Computed values

Li2MoO4 (I-42d) by r²SCAN -> bulk modulus 52 GPa